1. baddeleyite (zirconium(IV) oxide), zirconium-site gold (AuZr), charge 0, spin 1/2, about C1 symmetry, nucleus: Zr with 7 O at 2.05 to 2.29 Å, 2.12 Å from the atom with the most spin: DD-PBE0 on HSE06 geometries (remark: this charge is never the stable one; the isotropic part lacks core polarization) axial ⁹¹Zr hyperfine coupling b (A∥ = a + 2b) 0.64 MHz
2. hafnium zirconate in Pc, #7, lanthanum–tungsten complex (LaZr–WHf), polar orthorhombic phase, Hf and Zr in alternate (001) planes, charge -1, spin 1, about C1 symmetry, nucleus: Zr with 7 O at 2.04 to 2.25 Å, 3.43 Å from the atom with the most spin: DFT-HSE06 (remark: hardly checked against measurements for such a metal; the isotropic part lacks core polarization) axial ⁹¹Zr hyperfine coupling b (A∥ = a + 2b) -0.32 MHz